Simulation summary

Compound & Symmetry & System & Method & Remark & Bulk modulus [GPa] \\
\hline
ordered Cd0.2Hg0.8Te & I-4 & - & Stillinger-Weber (force field) & - & 42 \\
V3Fe2 & P4/mmm & - & PET-OMat-S (machine-learned potential) & - & 194 \\
Ti2Ir2Co2CdGa & P-4m2 & same cell size and shape as Ti2Ir2Co2ZnGa & r²SCAN & - & 246 \\
CaMg6La & P-6m2 & - & MACE-MPA-0 (machine-learned potential) & - & 29 \\
ordered TiNi2Al0.5Ga0.5 & P4/mmm & - & GGA-PBEsol & - & 175 \\
SrAl2SnO6 & P4/mmm & - & rigid-ion Morse (force field) & - & 196 \\
TiAg8 & I4/mmm & - & r²SCAN & - & 102 \\
MgTaRh2 & P4/mmm & - & GGA-PBEsol & - & 131 \\
La3FeAl2O9 & Cmmm & - & PET-OMat-S (machine-learned potential) & - & 163 \\
Na4CdAs2 & R-3m & - & r²SCAN & - & 23 \\
SrRh2Si2 & I4/mmm & - & PET-OMat-S (machine-learned potential) & - & 79 \\
La3Ru2NiSn3 & P-62m & - & MACE-MPA-0 (machine-learned potential) & doubtful: the cell is unstable against strain in DFT & 80 \\